Simulation summary

Formula & Symmetry & Method & Remark & Result \\
\hline
CaAu$_6$Zn$_2$ & P6/mmm & r2SCAN meta-GGA & - & N(E$_F$) 0.36 per eV per atom \\
Y$_3$IrAg$_2$ & Cmmm & r2SCAN meta-GGA & - & reflectance (λ = 450 nm) 36 %; reflectance (λ = 550 nm) 43 %; reflectance (λ = 633 nm) 51 %; reflectance (λ = 650 nm) 51 % \\
LaRuIn & Pnma & r2SCAN meta-GGA & - & reflectance (λ = 450 nm) 58 %; reflectance (λ = 550 nm) 56 %; reflectance (λ = 633 nm) 55 %; reflectance (λ = 650 nm) 55 % \\
TaBS & P$\bar{3}$m1 & r2SCAN+rVV10 & - & electric field gradient (EFG) V$_{zz}$ at tantalum nuclei -10.5 ×10²¹ V/m²; asymmetry parameter of the electric field gradient at Ta 0.00; absolute value of the nuclear quadrupole coupling constant of tantalum 806 MHz; position of the highest-frequency peak in the tantalum NQR spectrum 173 MHz; electric field gradient (EFG) V$_{zz}$ at boron nuclei -0.39 ×10²¹ V/m²; asymmetry parameter of the electric field gradient at B 0.00 \\
MgCrP$_2$O$_7$ & P$\bar{1}$ & r2SCAN+U & - & atomic volume 11.8 A^3/atom \\
Ti$_4$AuIn$_3$ & P4/mmm & r2SCAN meta-GGA & metallic, and in good metals electrons carry most of the heat & electronic contribution to the thermal conductivity at 300 K (Wiedemann–Franz law) 24 W/mK; ratio of bulk modulus to shear modulus 1.71; compressional wave velocity 4.85 km s⁻¹; S-wave velocity V$_S$ 2.78 km s⁻¹; v$_m$ 3.09 km s⁻¹; θ$_D$ 348 K; κ$_{min}$ 0.83 W/mK \\
YAcWO$_6$ & P312 & r2SCAN + spin-orbit coupling & - & valence-band spin splitting 1 meV; linear-in-k valence-band spin-splitting parameter 0.05 eV Å; conduction band spin-splitting energy 24 meV; spin-splitting strength α in the conduction band 0.17 eV Å \\
Ca$_2$PdAg$_3$ & Cm & r2SCAN meta-GGA & - & average volume of calcium atoms by Bader partitioning 14.6 Å³; average volume of palladium atoms by Bader partitioning 26.9 Å³; average volume of silver atoms by Bader partitioning 25.7 Å³ \\
TmMn$_4$Al$_8$ & I4/mmm & r2SCAN meta-GGA & - & electric field gradient (EFG) V$_{zz}$ at manganese nuclei -3.14 ×10²¹ V/m²; asymmetry parameter of the electric field gradient at Mn 0.36; absolute value of the nuclear quadrupole coupling constant of manganese 25.1 MHz; position of the highest-frequency peak in the manganese NQR spectrum 7.34 MHz \\
SrCaMo2O8 & I-4m2 & r2SCAN meta-GGA & - & E above hull 51 meV per atom; energy of cohesion 5.87 eV per atom; mass density 3.91 g/cm³ \\
BaAg2Ga3 & Cmcm & r2SCAN meta-GGA & - & unscreened free-carrier plasma energy ħω_p 3.01 eV; unscreened plasma energy (minimum over polarisation directions) 2.04 eV; position of the lowest plasmon resonance 10.87 eV; −Re(ε)/Im(ε) at a wavelength of 633 nm 0.16; solar energy absorption of an opaque layer 38 %; luminous transmittance T$_{lum}$ for a 10 nm thin film 19 % \\
Sr$_2$LaTi$_2$O$_7$ & Cm & r2SCAN+U & - & Ti–O nearest-neighbor distance 1.87 Å; La–O nearest-neighbor distance 2.30 Å; Sr–O nearest-neighbor distance 2.45 Å \\
Hf$_3$C$_2$ & R$\bar{3}$m & r2SCAN meta-GGA & - & Hf 5d partial density of states at the Fermi level per eV per Hf atom 0.61; C 2p partial density of states at the Fermi level per eV per C atom 0.11 \\
PbSn$_2$Po$_3$ & Immm & r2SCAN+rVV10 & - & L* value 91; CIELAB a* 0.00; color parameter b* -2; C* (CIELAB color) 2 \\
Pt$_6$InBi & P4/mmm & r2SCAN meta-GGA & - & Pt 5d partial density of states at the Fermi level per eV per Pt atom 0.45; In 5s partial density of states at the Fermi level per eV per In atom 0.003; In 5p partial density of states at the Fermi level per eV per In atom 0.044; Bi 6s partial density of states at the Fermi level per eV per Bi atom 0.013; Bi 6p partial density of states at the Fermi level per eV per Bi atom 0.15 \\
Ag$_5$F$_7$ & P$\bar{1}$ & r2SCAN meta-GGA & - & effective electron mass at 9° to the [1$\bar{1}$1] direction 1.4 mₑ; effective electron mass at 26° to the [1$\bar{1}$$\bar{1}$] direction 4.0 mₑ; m$_e$* at 25° from the (100) plane normal 24 mₑ \\
KNa$_3$MoO$_5$ & C2/m & r2SCAN meta-GGA & - & Mo–O nearest-neighbor distance 1.81 Å; Na–O nearest-neighbor distance 2.25 Å; K–O nearest-neighbor distance 2.83 Å \\
C$_5$H$_6$MnN$_2$O$_6$ & P2$_1$/c & r2SCAN+U+rVV10 & - & net spin moment 0.00 μ_B/atom \\
RbSbSiS$_4$ & P2$_1$/m & r2SCAN+rVV10 & - & density of states effective mass for electrons 0.86 mₑ; electron effective density of states (Nc) at 300 K 2e+19 per cm³; gap to the next-higher conduction band 0.43 eV; hole effective mass 2.0 mₑ; valence-band density-of-states effective mass 3.6 mₑ; effective density of states in the valence band at 300 K 1.7e+20 per cm³ \\
Rh4IrGa5 & P4/mmm & r2SCAN meta-GGA & - & ε′(633 nm) 5.5; absorptive part ε$_2$ of the complex permittivity for 633 nm light 15 \\
Zr$_2$Rh$_5$AlB$_2$ & P4/mbm & r2SCAN meta-GGA & - & avg. Im ε$_{inter}$ for λ from 800 to 2500 nm 25 \\
Sc$_3$Pd$_2$Al$_4$ & C2/m & r2SCAN meta-GGA & - & unscreened free-carrier plasma energy ħω_p 2.99 eV; unscreened plasma energy (minimum over polarisation directions) 2.63 eV; position of the lowest plasmon resonance 14.52 eV; −Re(ε)/Im(ε) at a wavelength of 633 nm 0.36; solar energy absorption of an opaque layer 43 %; luminous transmittance T$_{lum}$ for a 10 nm thin film 35 % \\
Ca2MgIrO6 & C2/m & r2SCAN meta-GGA & - & spacing between the uppermost valence band and the next one of like spin 0.25 eV \\
orthorhombic cadmium diphosphide & - & r2SCAN shifted to the HSE06 gap & - & calculated optical absorption onset relative to E$_g$ 0.37 eV; threshold energy for direct absorption of 10 per micrometer 2.68 eV; direct optical absorption coefficient α at λ = 589 nm 0.00 per μm; ideal solar cell efficiency for a 0.5 μm thick absorber with direct absorption only 10.8 % \\